At the RPBE level, Na impurity at the Σ5 (310)[001] symmetric tilt grain boundary in face-centered cubic Cu (solute coverage of one atom per 0.81 nm²) (remark: the same calculation in r2SCAN missed its lab check) shows a segregation energy from a substitutional site in bulk Cu (negative if bound) (most stable site) of -1.20 eV. At the DFT (r2SCAN) level, argon at the coincidence-lattice interface of copper (111) with the nitrogen-terminated (111) face of TiN (substituting at the Cu site of greatest compression, areal density one solute per 0.66 nm², 4:3 cell matching, rotation angle 30°, TiN in-plane strains of -2.4% and -2.4%) (remark: not checked against measurements; an idealized interface, with no sites tried inside the TiN) shows a segregation energy from a substitutional site in bulk Cu (negative if bound) of -0.34 eV. At the DFT (r2SCAN) level, Br at the Cu/β-Si3N4 coincidence phase boundary, (111) plane of Cu against (0001) plane of β-Si3N4 (solute coverage 1 atom per 0.50 nm², 9:1 coincidence cell, 0° rotation, Si3N4 strained -0.3% and -0.3%) (remark: not checked against measurements; an idealized interface, with no sites tried inside the Si3N4) shows a segregation energy from a substitutional site in bulk Cu (negative if bound) (most stable site) of -1.48 eV.